SrAu4Zn6 (P-6m2) was studied in DFT (r2SCAN), where its mean atoms-in-molecules (AIM) charge on Sr equals 1.45 e, its mean atoms-in-molecules (AIM) charge on Au equals -0.96 e and its mean atoms-in-molecules (AIM) charge on Zn equals 0.40 e.
FeNi$_{14}$P (P4/mmm, No. 123) was studied in DFT (r2SCAN), where its mean atoms-in-molecules (AIM) charge on Fe equals 0.51 e, its mean atoms-in-molecules (AIM) charge on Ni equals -0.01 e and its mean atoms-in-molecules (AIM) charge on P equals -0.39 e.
Co$_2$Ni (Cmcm, No. 63) was studied in DFT (r2SCAN), where its mean atoms-in-molecules (AIM) charge on Co equals 0.08 e and its mean atoms-in-molecules (AIM) charge on Ni equals -0.16 e.
Cs6Ho21S34Cl (C2/m) was studied in r²SCAN+rVV10, where its mean atoms-in-molecules (AIM) charge on Cs equals 0.84 e, its mean atoms-in-molecules (AIM) charge on Ho equals 1.95 e, its mean atoms-in-molecules (AIM) charge on S equals -1.33 e and its mean atoms-in-molecules (AIM) charge on Cl equals -0.85 e.
Within DFT (r2SCAN), YFe$_2$BC (Cmcm, No. 63) is found to have a mean atoms-in-molecules (AIM) charge on Y of 1.81 e, a mean atoms-in-molecules (AIM) charge on Fe of 0.33 e, a mean atoms-in-molecules (AIM) charge on B of -0.92 e and a mean atoms-in-molecules (AIM) charge on C of -1.55 e.
Within DFT (r2SCAN), Ru$_3$Al$_2$Ge (Cmmm, No. 65) is found to have a mean atoms-in-molecules (AIM) charge on Ru of -1.50 e, a mean atoms-in-molecules (AIM) charge on Al of 2.09 e and a mean atoms-in-molecules (AIM) charge on Ge of 0.32 e.
Within DFT (r2SCAN), ScMg$_3$Pd$_2$ (Pmc2$_1$, No. 26) is found to have a mean atoms-in-molecules (AIM) charge on Sc of 1.55 e, a mean atoms-in-molecules (AIM) charge on Mg of 1.46 e and a mean atoms-in-molecules (AIM) charge on Pd of -2.97 e.
Within DFT (r2SCAN), Cs$_2$K$_2$NaReO$_6$ (C2/m, No. 12) is found to have a mean atoms-in-molecules (AIM) charge on Cs of 0.83 e, a mean atoms-in-molecules (AIM) charge on K of 0.84 e, a mean atoms-in-molecules (AIM) charge on Na of 0.88 e, a mean atoms-in-molecules (AIM) charge on Re of 3.09 e and a mean atoms-in-molecules (AIM) charge on O of -1.22 e.
Within r²SCAN+rVV10, K$_2$U$_2$HfSe$_6$ (C2/m, No. 12) is found to have a mean atoms-in-molecules (AIM) charge on K of 0.81 e, a mean atoms-in-molecules (AIM) charge on U of 1.84 e, a mean atoms-in-molecules (AIM) charge on Hf of 2.07 e and a mean atoms-in-molecules (AIM) charge on Se of -1.23 e.
TbAl$_2$Ge$_2$ (P$\bar{3}$m1, No. 164) was studied in DFT (r2SCAN), where its mean atoms-in-molecules (AIM) charge on Tb equals 1.53 e, its mean atoms-in-molecules (AIM) charge on Al equals 1.72 e and its mean atoms-in-molecules (AIM) charge on Ge equals -2.49 e.
Within DFT (r2SCAN), VNi9Sn2 (P4/mmm) is found to have a mean atoms-in-molecules (AIM) charge on V of 1.16 e, a mean atoms-in-molecules (AIM) charge on Ni of -0.25 e and a mean atoms-in-molecules (AIM) charge on Sn of 0.55 e.
Y5Rh4Ir (P4/mmm) was studied in DFT (r2SCAN), where its mean atoms-in-molecules (AIM) charge on Y equals 1.63 e, its mean atoms-in-molecules (AIM) charge on Rh equals -1.58 e and its mean atoms-in-molecules (AIM) charge on Ir equals -1.81 e.
K2DyBiTe4 (P2/m) was studied in r²SCAN+rVV10, where its mean atoms-in-molecules (AIM) charge on K equals 0.79 e, its mean atoms-in-molecules (AIM) charge on Dy equals 1.80 e, its mean atoms-in-molecules (AIM) charge on Bi equals 0.91 e and its mean atoms-in-molecules (AIM) charge on Te equals -1.07 e.
Within DFT (r2SCAN), Mn$_2$AsTe (P$\bar{6}$m2, No. 187) is found to have a mean atoms-in-molecules (AIM) charge on Mn of 0.94 e, a mean atoms-in-molecules (AIM) charge on As of -1.03 e and a mean atoms-in-molecules (AIM) charge on Te of -0.84 e.
Within DFT (r2SCAN), TaNb$_2$B$_2$ (P4/mbm, No. 127) is found to have a mean atoms-in-molecules (AIM) charge on Ta of 0.57 e, a mean atoms-in-molecules (AIM) charge on Nb of 1.01 e and a mean atoms-in-molecules (AIM) charge on B of -1.30 e.
Within r²SCAN+rVV10, PbEuTe$_2$ (P4/mmm, No. 123) is found to have a mean atoms-in-molecules (AIM) charge on Pb of 0.76 e, a mean atoms-in-molecules (AIM) charge on Eu of 1.42 e and a mean atoms-in-molecules (AIM) charge on Te of -1.09 e.
Within DFT (r2SCAN), AgPd$_2$S$_4$ (Fd$\bar{3}$m, No. 227) is found to have a mean atoms-in-molecules (AIM) charge on Ag of 0.45 e, a mean atoms-in-molecules (AIM) charge on Pd of 0.58 e and a mean atoms-in-molecules (AIM) charge on S of -0.40 e.
shortite Na$_2$Ca$_2$(CO$_3$)$_3$ was studied in DFT (r2SCAN), where its mean atoms-in-molecules (AIM) charge on Na equals 0.90 e, its mean atoms-in-molecules (AIM) charge on Ca equals 1.65 e, its mean atoms-in-molecules (AIM) charge on C equals 2.36 e and its mean atoms-in-molecules (AIM) charge on O equals -1.35 e.
Hf3Zr3MnSb2 (P-62m) was studied in DFT (r2SCAN), where its mean atoms-in-molecules (AIM) charge on Hf equals 0.81 e, its mean atoms-in-molecules (AIM) charge on Zr equals 1.09 e, its mean atoms-in-molecules (AIM) charge on Mn equals -2.03 e and its mean atoms-in-molecules (AIM) charge on Sb equals -1.85 e.
Within r²SCAN+rVV10, MgHgSe$_2$ (Cm, No. 8) is found to have a mean atoms-in-molecules (AIM) charge on Mg of 1.65 e, a mean atoms-in-molecules (AIM) charge on Hg of 0.44 e and a mean atoms-in-molecules (AIM) charge on Se of -1.04 e.
Within DFT (r2SCAN), Ti$_4$Ir$_5$Zn (P4/mmm, No. 123) is found to have a mean atoms-in-molecules (AIM) charge on Ti of 1.57 e, a mean atoms-in-molecules (AIM) charge on Ir of -1.36 e and a mean atoms-in-molecules (AIM) charge on Zn of 0.54 e.
beta-titanium tribromide was studied in r²SCAN+U+rVV10, where its mean atoms-in-molecules (AIM) charge on Ti equals 1.77 e and its mean atoms-in-molecules (AIM) charge on Br equals -0.59 e.
Na$_2$PbP$_4$O$_{12}$ (P4/nbm, No. 125) was studied in DFT (r2SCAN), where its mean atoms-in-molecules (AIM) charge on Na equals 0.91 e, its mean atoms-in-molecules (AIM) charge on Pb equals 1.60 e, its mean atoms-in-molecules (AIM) charge on P equals 3.85 e and its mean atoms-in-molecules (AIM) charge on O equals -1.57 e.
Within DFT (r2SCAN), Ti$_8$C$_3$N$_3$S$_2$ (P$\bar{3}$m1, No. 164) is found to have a mean atoms-in-molecules (AIM) charge on Ti of 1.73 e, a mean atoms-in-molecules (AIM) charge on C of -1.88 e, a mean atoms-in-molecules (AIM) charge on N of -1.86 e and a mean atoms-in-molecules (AIM) charge on S of -1.29 e.
Within DFT (r2SCAN), Ti$_5$Si$_2$Sb (I4/mcm, No. 140) is found to have a mean atoms-in-molecules (AIM) charge on Ti of 1.08 e, a mean atoms-in-molecules (AIM) charge on Si of -1.76 e and a mean atoms-in-molecules (AIM) charge on Sb of -1.86 e.
BaGaH$_5$ (P2$_1$, No. 4) was studied in DFT (r2SCAN), where its mean atoms-in-molecules (AIM) charge on Ba equals 1.50 e, its mean atoms-in-molecules (AIM) charge on Ga equals 1.11 e and its mean atoms-in-molecules (AIM) charge on H equals -0.52 e.
Within DFT (r2SCAN), Sm$_5$Ru$_{19}$P$_{12}$ (P$\bar{6}$2m, No. 189) is found to have a mean atoms-in-molecules (AIM) charge on Sm of 1.61 e, a mean atoms-in-molecules (AIM) charge on Ru of -0.16 e and a mean atoms-in-molecules (AIM) charge on P of -0.42 e.
Cu2ZnIrO6 (P1) was studied in r²SCAN+U, where its mean atoms-in-molecules (AIM) charge on Cu equals 1.25 e, its mean atoms-in-molecules (AIM) charge on Zn equals 1.38 e, its mean atoms-in-molecules (AIM) charge on Ir equals 2.22 e and its mean atoms-in-molecules (AIM) charge on O equals -1.02 e.
GaRhSe$_3$ (P2$_1$/m, No. 11) was studied in r²SCAN+rVV10, where its mean atoms-in-molecules (AIM) charge on Ga equals 1.01 e, its mean atoms-in-molecules (AIM) charge on Rh equals 0.38 e and its mean atoms-in-molecules (AIM) charge on Se equals -0.46 e.
Within r²SCAN+rVV10, Pt$_2$SeS$_3$ (C2/m, No. 12) is found to have a mean atoms-in-molecules (AIM) charge on Pt of 0.45 e, a mean atoms-in-molecules (AIM) charge on Se of -0.05 e and a mean atoms-in-molecules (AIM) charge on S of -0.28 e.
La$_4$Rh$_4$O$_{11}$ (Pm, No. 6) was studied in DFT (r2SCAN), where its mean atoms-in-molecules (AIM) charge on La equals 2.11 e, its mean atoms-in-molecules (AIM) charge on Rh equals 1.08 e and its mean atoms-in-molecules (AIM) charge on O equals -1.16 e.
Pr$_4$CuBr$_5$ (C2/m, No. 12) was studied in r²SCAN+rVV10, where its mean atoms-in-molecules (AIM) charge on Pr equals 1.50 e, its mean atoms-in-molecules (AIM) charge on Cu equals -2.05 e and its mean atoms-in-molecules (AIM) charge on Br equals -0.79 e.